Computed values

Compound & Space group & Case & Theory & Remark & Result \\
\hline
4H-SiC & - & boron replacing carbon, in its lowest form at each charge & HSE06 & not checked against measurements & E_f(strained) − E_f(unstrained) for q = -1 at EF = E_VBM, hydrostatic ΔV/V0 = -1.5% 114 meV; E_f(strained) − E_f(unstrained) for q = -1 at EF = E_VBM, hydrostatic ΔV/V0 = +1.5% -113 meV; strain-induced shift in formation energy under -2% in-plane biaxial strain on (001), q = -1, EF = E_VBM 195 meV; strain-induced shift in formation energy under +2% in-plane biaxial strain on (001), q = -1, EF = E_VBM -366 meV; formation enthalpy change of the defect in charge state -1 with uniaxial loading along [100] to -1% strain, preferred orientation, Fermi energy at the valence-band edge -14 meV; formation enthalpy change of the defect in charge state -1 with uniaxial loading along [100] to +1% strain, preferred orientation, Fermi energy at the valence-band edge -91 meV \\
reaction Al(CH3CH(CH2)CH3)2(iPr-amd)* → Al(CH3CH(CH2)CH3)(iPr-amd)* + CH3CH(CH2)CH3* on Al/Co-terminated CoAl(110) & - & iPr-amd: N,N'-diisopropylacetamidinate & rev-vdW-DF2 & further bonds break past the saddle & stretched Al-C bond length in the TS geometry (bond breaking) 3.04 Å; transition-state imaginary-mode wavenumber with immobile slab atoms, sign dropped 83 cm⁻¹; Q_ads^TS (Bader, net) -0.39 e; E_ZPE(TS) − E_ZPE(IS) -0.05 eV \\
Ta(NH)Br5* isomerization to Ta(HBr)NBr4* on ε-TaN(10-11) (N termination) & - & - & harmonic transition-state theory on RPBE//rev-vdW-DF2 & only an estimate, as no saddle converged & log10 of the forward rate constant in s⁻¹ at 200 °C 3.2; log10 of the forward rate constant in s⁻¹ at 300 °C 5.2; log10 of the forward rate constant in s⁻¹ at 400 °C 6.6; log₁₀ of the backward rate constant kb (s⁻¹) at 300 °C 8.1 \\
amorphous Si3N4 with 4.3 NH2 and 4.3 NH per nm² & - & reaction N-H* + Ru(EtCp)2 → N-Ru(EtCp)* + EtCpH (Ru(EtCp)2 = bis(ethylcyclopentadienyl)ruthenium) at a full inhibitor layer of HCOOH (bound by HCOOH + NH2* → CHO2* + NH3; 4.3 per nm²), less one molecule per cell,, 1.16 nm² cell, gas at 10 Pa & transition-state theory on optB88-vdW//r2SCAN+rVV10 & not checked against measurements; an unconfirmed saddle; its edge-sharing tetrahedra may be unusually reactive; one patch of a glass that a learned potential made; the slab has a lower form; with estimated vibrations & log10 of the reverse rate constant in s⁻¹ at 250 °C 3.9; log10 of the reactive sticking probability at 250 °C -20.8 \\
Al on Ga's site with added F near the interface of amorphous Al2O3 on amorphous InGaZnO4 & - & 2.2 Å into the amorphous InGaZnO4 from interface 1 & r2SCAN & one site in one model; an unsure charge correction; not checked against measurements & binding energy (positive if bound) relative to interstitial F 6.3 Å into the amorphous InGaZnO4, Fermi level at mid-gap of amorphous InGaZnO4 0.30 eV \\
bcc Mo(110) / 7.2 O atoms per nm² / hcp Ru(0001) junction & - & listed from the bottom up, matched at 14:15 surface cells, strained by up to 1.4%, each crystal's close-packed rows turned from the last one's by 11° & PBEsol & the same calculation in r2SCAN missed its lab check; an idealized interface & W_sep,min 2.92 J m-2 \\
amorphous form of InGaZnO4 & - & Zn atom (with a share of the trapped electrons; neighbours O at 2.08, 2.15, 2.22 and 2.23 Å; nearest metal In at 2.56 Å; 4.61 Å from the defect) at interstitial H (charge -1; as a hydroxyl; nearest metals Ga at 2.3 Å, In at 2.4 Å, Ga at 2.4 Å, Ga at 2.6 Å and In at 3.0 Å) & LAK on r2SCAN geometries & such values missed their lab check; a learned potential made the glass; metals trap two of the electrons, and in HSE06 such forms are almost never as stable as charge +1; includes a lasting rearrangement of the glass & ⁶⁷Zn C_Q -13.1 MHz; quadrupolar asymmetry parameter ηQ 0.08 \\
reaction 3 Rh(CH2CHCH2)(CO)2(g) + 8 SiH3Cl(g) → Rh3Si4(s) + 3 CH3CHCH2(g) + 4 SiCl2(g) + 6 CO(g) + 21/2 H2(g) & - & - & ωB97M-V with measured sublimation enthalpies and rev-vdW-DF2's formation energy of the solid & this method missed its lab check & enthalpy of reaction at 298 K -1.36 eV \\
[HfF2(OH)2(H2O)2](aq) & - & distorted octahedral, singlet & ωB97M-V/SMD//B3LYP-D4 with no outer waters & - & Wiberg bond order of the Hf–F bond 0.62; Wiberg bond index (WBI) between Hf and the hydroxo ligand 0.87; Hf–OH₂ bond order (Wiberg) 0.30 \\
WSi2 & #139 & C11b structure, under a constant hydrostatic pressure of 4 GPa, in shear on (110) along [1-11], other stresses relaxed, stress and strain counted from the hydrostatic state & r2SCAN & - & interatomic distance of the Si-Si neighbours stretched most by the load at 0% strain in shear 2.611 Å; interatomic distance of the Si-Si neighbours stretched most by the load at 1.4% strain in shear 2.627 Å; interatomic distance of the Si-Si neighbours stretched most by the load at 3.5% strain in shear 2.653 Å; interatomic distance of the Si-Si neighbours stretched most by the load at 7% strain in shear 2.699 Å; interatomic distance of the Si-Si neighbours stretched most by the load at 10.5% strain in shear 2.749 Å; interatomic distance of the Si-Si neighbours stretched most by the load at 14% strain in shear 2.801 Å \\
the aqueous oxidation of the Si-Si bond of Si(OH)3-SiH3 (a cluster model of silicon) by H2O2 & - & no further explicit waters, etchant at 1 mol/L, an alternative to the lowest path found, one-step oxidation & PBE0-D3(BJ)/SMD//B3LYP-D4 & this method missed its lab check; a closed shell was kept, though an open one is lower & effective activation Gibbs energy at 25 °C (maximum rise above the lowest preceding minimum, reactants included) 132.7 kJ/mol \\
non-polar orthorhombic (Pbcn) HfO2 with Y on 6.25% of the cation sites, compensating vacancies on 1.56% of the O sites and uncompensated vacancies on 1.56% of the O sites & - & stress-free, one quasi-random Hf30Y2O62 cell & HSE06 on r2SCAN+rVV10 geometries & not checked against measurements; an electronic state is unsure & energy difference from the polar Pca2_1 phase, E − E(Pca2_1) 29.1 meV per formula unit \\
HfF4(100) with one added HfF4 unit & - & ligand transfer F* + Si(CH3)4 → CH3* + SiF(CH3)3, which hands CH3 to the added Hf atom (originally bonded to 6 F), 1.52 nm² cell & RPBE//r2SCAN+rVV10 & not checked against measurements & reactant adsorption energy before reaction (negative means binding) 0.29 eV; energy of reaction between the separated reactants and the separated products 0.83 eV; final-state energy before desorption, relative to the separated reactants 0.67 eV; desorption energy of the gaseous reaction product 0.16 eV \\
TiBe & Pm-3m & r2SCAN structure & LAK + Boltzmann transport with a constant mean free path & not checked against measurements & transverse orbital magnetoresistance ratio averaged over three axes for field times mean free path of 100 T nm 1.5 %; transverse orbital magnetoresistance ratio averaged over three axes for field times mean free path of 1000 T nm 77 %; orbital Δρ∥/ρ0 averaged over three axes at Bℓ = 100 T·nm 0.85 %; orbital Δρ∥/ρ0 averaged over three axes at Bℓ = 1000 T·nm 22 % \\
bare Ru(0001) versus amorphous SiO2 with 4.1 OH per nm² & - & initial uptake of RuO4 after the inhibitor 1,3-dimethylimidazol-2-ylidene (100 Pa; a full layer wherever it stays), precursor at 10 Pa & transition-state theory on r2SCAN+rVV10 (no better than guessing on published processes) & this method missed its lab check on sticking probabilities; first steps on ideal surfaces, not a film's selectivity; one patch of a glass that a learned potential made; the slab has a lower form; this approach missed its lab check on selectivity; uptake on Ru(0001) may be too high; uptake on SiO2 may be too high & log10 of the ratio of the uptake rate on Ru(0001) to that on SiO2 at 150 °C 9.4; log10 of the ratio of the uptake rate on Ru(0001) to that on SiO2 at 250 °C 8.4 \\
SiGe (F-43m) with 6.25% of the Si atoms replaced by Sb (1.5×10²¹ cm⁻³) & - & ordered alloy, periodic array of neutral dopants, at the undoped r2SCAN lattice, no spin-orbit coupling & LAK on r2SCAN geometries & not checked against measurements & energy of the L valley above the CBM (undoped) 0.450 eV; L-valley energy relative to the conduction band edge (doped minus undoped) -0.003 eV \\